When In₆SSeTe₄ (Cm, #8) is calculated with SevenNet-l3i5+D3(BJ) (machine-learned potential), the ΔHf is -0.35 eV atom⁻¹.
We ran SevenNet-l3i5 (machine-learned potential) on CaIrS₃ (Cmcm, #63) and found that its ΔHf is -0.88 eV atom⁻¹.
Experiment gives CaF2 (fluorite, Fm-3m) a formation enthalpy of -1215 kJ/mol (298 K). When cotunnite-type calcium fluoride is calculated with PBEsol+D3(BJ) (remark: doubtful: it includes the strain energy of another functional's geometry), the ΔHf is -3.97 eV atom⁻¹.
We ran MACE-MPA-0 (machine-learned potential) on Ta2NbTe6 (C2/m) and found that its ΔHf is -0.45 eV atom⁻¹.